Calculated properties

Q: What does r²SCAN give for RuSbO4 in P2_1/c?
A: The rms displacement along one axis at 0 K (Ru) is 0.028 Å, the rms displacement along one axis at 0 K (Sb) is 0.027 Å and the rms displacement along one axis at 0 K (O) is 0.052 Å.